DFT results

Calculations on Ni on Hf's site in HfSiO4 (space group I41/amd) (charge -1, spin 3/2, about Cs symmetry, nucleus: O with 1 Si at 1.62 Å and 1 Hf at 2.09 Å, 2.35 Å from the atom with the most spin) with r2SCAN on HSE06 geometries (remark: in a test radical the isotropic part was over 25% off the all-electron value) yield an isotropic ¹⁷O hyperfine coupling a of -15.3 MHz and an axial ¹⁷O hyperfine coupling b (A∥ = a + 2b) of -8.01 MHz.
Calculations on an In atom (neighbours O at 2.08, 2.16, 2.20 and 2.44 Å; nearest metal Ga at 3.06 Å; 2.11 Å from the defect) with the most spin in its sphere at an O vacancy holding one H (charge 0; as H on metal; the missing O was bonded to 1 In and 2 Ga; nearest metals Ga at 1.7 Å, In at 2.1 Å, Ga at 2.4 Å, In at 3.0 Å and Ga at 3.6 Å) in amorphous In-Ga oxide (In:Ga = 1:2) with r2SCAN (remark: not checked against measurements; a learned potential made the glass; it may ionize in a larger cell; this method's Ga and In couplings were 30 to 70% too small in two measured radicals; the isotropic part lacks core polarization; this form is never the stable one in HSE06) yield an isotropic ¹¹⁵In hyperfine coupling of 5859 MHz, a principal ¹¹⁵In hyperfine value (smallest in size) of 5785 MHz, a principal ¹¹⁵In hyperfine value (middle in size) of 5790 MHz and a principal ¹¹⁵In hyperfine value (largest in size) of 6002 MHz.
Calculations on the reaction Ni(CH2CHCH)* → Ni* + CH2CHCH* on Ni/Si-terminated NiSi(010) (axes b < a < c) with harmonic transition-state theory on optB88-vdW//rev-vdW-DF2 (remark: the same calculation in rev-vdW-DF2 missed its lab check on barriers) yield a log10 of the forward rate constant in s⁻¹ (200 °C) of 4.8, a log10 of the forward rate constant in s⁻¹ (300 °C) of 6.2, a log10 of the forward rate constant in s⁻¹ (400 °C) of 7.2 and a log10 of the backward rate constant in s⁻¹ (300 °C, per site at unit coverages) of 5.7.
With HISS, we obtain for oxygen vacancy near the SiO₂/Si(111) interface (at a depth of 4.5 Å in amorphous SiO₂ from interface 1, 2-fold coordinated by Si) (remark: one site in one model; shallow levels aren't counted) a stable charge across the gap of Si of 0.00 e.
Calculations on Pt on Si's site next to Se on Si's site in diamond cubic Si (space group Fd-3m) (charge 0, spin 1, about C3v symmetry, nucleus: Si with 4 Si at 2.36 Å, 3.81 Å from the atom with the most spin, mean of 6 alike) with r2SCAN on HSE06 geometries (remark: the ground state is unsure; sensitive to the k-mesh) yield a net spin on the atom (in its Voronoi cell) of 0.045 electrons.
With HSE06, we obtain for an Os_Ga center in monoclinic IGZO (space group No. 10) (Ga and Zn ordered in rows, charge 0, spin 3/2, about Cs symmetry, nucleus: In with 6 O at 2.14 to 2.24 Å, 3.63 Å from the atom with the most spin, mean of 2 alike) (remark: rough, as it's sensitive to the k-mesh; the isotropic part lacks core polarization) an isotropic ¹¹⁵In hyperfine coupling a of 15.3 MHz and an axial ¹¹⁵In hyperfine coupling b (A∥ = a + 2b) of 0.97 MHz.
With optB86b-vdW on r2SCAN geometries, we obtain for Be diffusion via vacancies in orthorhombic dimolybdenum carbide (space group No. 60) (Mo-site substitution plus Mo vacancy, a < c < b cell convention, element-rich limits at the elemental phases or spontaneous vacancy onset, ignoring other compounds) (remark: the same calculation in r2SCAN missed its lab check; diffusion in real samples may be far faster) an activation energy of diffusion with equilibrium vacancies (Mo-rich) of 4.83 eV and an activation energy of diffusion with equilibrium vacancies (C-rich) of 4.55 eV.
With RPBE//r2SCAN+rVV10, we obtain for the reaction SbH3(g) → SbH2* + H* (dissociative adsorption; SbH2 goes to the Ga atom and H to the P atom) at two bonded surface atoms (bare Ga and bare P) on pristine (110) facet of GaP (1.25 nm² supercell) (remark: not checked against measurements) an adsorption energy before reaction (negative if bound) of -0.09 eV and a reaction energy (from the separated reactants to the product) of -0.49 eV.
With HSE06 on r2SCAN geometries, we obtain for an In atom (bonded to 6 O; to 5 O without the defect; 3.39 Å from the defect) at interstitial H (charge -1; as H on metal; nearest metals Zn at 1.8 Å, In at 2.0 Å, In at 2.1 Å, Zn at 2.9 Å and Zn at 2.9 Å) in a-In-Zn-O (cation ratio In:Zn = 1:2) (remark: such values missed their lab check, which had only other elements; a learned potential made the glass; usually not the lowest form at this charge; includes a lasting rearrangement of the glass) a quadrupole coupling C_Q of ¹¹⁵In of -143 MHz.
With HSE06-D3(BJ)//r2SCAN+rVV10 with a ωB97M-V cluster correction, we obtain for the etch step (*O)2SiF2 + Cl2(g) → (*O)SiClF2 + *OCl (Cl2 breaking the Si-O back bond; once the site has reacted with 1 HF) on amorphous SiO₂ with a free OH density of 1.4 nm⁻² (cleavage of the 1.61 Å bond of the Si initially coordinated by F at 1.58 and 1.58 Å and O at 1.59 and 1.61 Å, cell area 1.45 nm²) (remark: not checked against measurements; one patch of a glass that a learned potential made; one site of one small amorphous model; the surface is metastable, as it has a lower form) an adsorption energy before reaction (negative if bound) of -0.36 eV.
With r2SCAN ΔSCF on r2SCAN+rVV10 geometries, we obtain for a C atom (in C2H5; bonded to 3 H and C) of reacted AlEt3 (split into C4H10Al (on Ge) and C2H5 (on Ge)) on clean Ge(100)-p(2×2) with buckled dimers (adsorbed at an areal density of 0.78/nm²) (remark: not checked against measurements; other products may be lower) a core-level C 1s binding-energy shift (relative to C bonded to 3 H and C in gaseous AlEt3) of -1.09 eV, an initial-state part of the C 1s shift (relative to C bonded to 3 H and C in gaseous AlEt3) of 0.68 eV and a final-state (screening) part of the C 1s shift (relative to C bonded to 3 H and C in gaseous AlEt3) of -1.77 eV.
With r2SCAN on HSE06 geometries, we obtain for Al on Hf's site next to Ga on Hf's site in HfZrO4 (space group Pc) (polar orthorhombic phase, Hf and Zr in alternate (001) planes, charge -1, spin 1/2, about C1 symmetry) (remark: this charge is never the stable one) a net spin on all the Al atoms of -0.01 electrons, a net spin on all the Ga atoms of 0.00 electrons, a net spin on all the Hf atoms of 0.00 electrons, a net spin on all the O atoms of 1.02 electrons and a net spin on all the Zr atoms of -0.01 electrons.
With HSE06, we obtain for a Zn_C center in cubic diamond (carbon) (charge -1, spin 1/2, about C3v symmetry, nucleus: C with 4 C at 1.51 to 1.56 Å, 4.15 Å from the atom with the most spin, mean of 3 alike) a principal ¹³C hyperfine value (smallest in size) of 1.79 MHz, a principal ¹³C hyperfine value (middle in size) of 2.17 MHz, a principal ¹³C hyperfine value (largest in size) of 7.54 MHz and a core-polarization part of the isotropic ¹³C hyperfine coupling of -1.42 MHz.
Calculations on vanadium at the Rh position in orthorhombic rhodium silicide (space group No. 62) with r2SCAN (remark: not checked against measurements) yield a solution energy (against bulk V and bulk Rh) of 1.35 eV.
Calculations on F₂ on the bare (110) surface of rutile TiO₂ (coverage 0.87 per nm², reacted: split into 2 × F (on Ti), 1 F-F bond opened) with RPBE-D3//r2SCAN+rVV10 (remark: not checked against measurements; depends on the slab's thickness; other products may be lower) yield a reactive adsorption energy from the gas (negative if exothermic) of -2.91 eV.
With RPBE, we obtain for Si diffusion along the (112̄4)[11̄00] symmetric tilt grain boundary in hcp Ru (remark: the same calculation in r2SCAN missed its lab check) an energy of the substitutional Si above the most stable state of Si there of 0.06 eV, an energy of the pair of substitutional Si and a vacancy on Ru sites above the most stable state of Si there of 1.30 eV and an energy of the Si interstitial or interstitialcy above the most stable state of Si there of 0.00 eV.
With r2SCAN, we obtain for diffusion of interstitial P in cubic tantalum (space group No. 229) (at the highest-energy saddle point for 3D diffusion, P coordinated by 8 Ta) a vibrational energy ħω of P in the fixed host (lower of two modes across the path) of 58 meV and a vibrational energy ħω of P in the fixed host (higher of two modes across the path) of 58 meV.
With rev-vdW-DF2, we obtain for Mo(CH3C(O)CHC(CH2)O)(acac) adsorbed on Mo(111) (acac: acetylacetonate) (remark: this method missed its lab check) a formation energy (against Mo(s), CH4(g), H2O(g) and H2(g)) of 5.28 eV.
Calculations on an O atom (bonded to C; O-C 1.14 Å; one of 3 alike) of intact adsorbed Mo(CO)6 on adsorbate-free β-Si₃N₄(0001) (adsorbed at an areal density of 0.67/nm²) with HSE06 ΔSCF on r2SCAN+rVV10 geometries (remark: not checked against measurements; the surface is metastable, as it has a lower form; at best metastable, as a reacted form is lower) yield a core-level O 1s binding-energy shift (relative to O bonded to C in gaseous hexacarbonylmolybdenum) of -0.86 eV.
Calculations on an In vacancy close to the interface between HfO₂ and the In-terminated InAs(001) surface (interface 2: lower cation-terminated InAs(001) against HfO₂, depth in InAs: 1.0 Å, nearest neighbors of site: 2 As + 2 O) with HSE06 (remark: one site in one model; one charge is only metastable; the defect moves or rebonds away from this site; this method missed its lab check; includes rebonding) yield a mass-weighted displacement ΔQ between the charge states (+1/-1) of 18.2 amu^½ Å.
Calculations on a Si vacancy with 2 N in place of 2 C beside it near the interface of nitrided SiO2 on the polar faces of 4H-SiC (3.2 Å inside 4H-SiC at interface 1 with nitrided SiO₂ (Si face, (0001))) with TASK (remark: one site in one model; shallow levels aren't counted; a broken-symmetry spin state) yield a stable charge with the Fermi level at the VBM of 4H-SiC of 0.00 e and a stable charge with the Fermi level at the CBM of 4H-SiC of -2 e.
With TASK, we obtain for a Si vacancy near the interface of SiO2 on Si0.75Ge0.25(001) strained to Si (0.9 Å into the Si0.75Ge0.25 from interface 1, at a site bonded to 2 O + 2 Si) (remark: one site in one model; shallow levels aren't counted; the defect moves or rebonds away from this site; includes a wider rearrangement of the stack) a stable charge with the Fermi level at the VBM of Si0.75Ge0.25 of 0.00 e and a stable charge with the Fermi level at the CBM of Si0.75Ge0.25 of -1 e.
With B3LYP-D4/C-PCM, we obtain for INT2 for Si–O cleavage by HF in the SiGe cluster model SiH₂(GeH₃)-OH in aqueous solution (3 further explicit waters, etchant at 1 mol/L, associative path; at this point: adduct) a Si-O distance (bond to the leaving group) of 2.202 Å, a Si-F distance (new bond) of 1.700 Å and an angle between the new bond and the bond to the leaving group of 175 degrees.
Calculations on the gas-phase insertion transition state [SiF₄···SiHCl]‡ leading to SiHClFSiF₃ (S = 0 pathway) with ωB97X-D3(BJ) yield a Si-F distance (breaking bond) of 1.71 Å, a Si-F Mayer bond order (breaking bond) of 0.77, a Si-Si distance (forming bond) of 2.46 Å, a Si-Si Mayer bond order (forming bond) of 0.63, a Si-F distance (forming bond) of 2.05 Å and a Si-F Mayer bond order (forming bond) of 0.36.